First-principles data

| Crystal | Space group | Method | Plasma frequency [eV] | Rms Fermi velocity [×10⁵ m/s] | Resistivity times mean free path [×10⁻¹⁶ Ω m²] | Lowest plasma frequency [eV] | Highest plasma frequency [eV] | Resistivity times mean free path along best axis [×10⁻¹⁶ Ω m²] |
|---|---|---|---|---|---|---|---|---|
| Y₂Co₃Ga intermetallic | P6₃/mmc | r2SCAN | 2.26 | 2.67 | 32.4 | 1.63 | 3.16 | 19.2 |
| Pd₅Bi₂Se₂ (palladium bismuth selenide) | C2/m | r2SCAN | 3.42 | 5.12 | 22.7 | 2.19 | 4.03 | 17.8 |